First-principles data

Within PBEsol on HSE06 geometries, the (As_Si–Be_Si) defect complex in 4H-SiC (4H polytype, charge 0, spin 1/2, on the hexagonal site of Si and the quasi-cubic site of Si, about C1 symmetry, nucleus: Si with 4 C at 1.86 to 1.90 Å, 1.86 Å from the atom with the most spin, the 2nd highest in isotropic coupling's size of 3 such) (remark: the isotropic part lacks core polarization) is found to have an A_iso(²⁹Si) of 17.0 MHz and a ²⁹Si anisotropic HFCC A_aniso (A∥ = A_iso + 2A_aniso) of 0.28 MHz.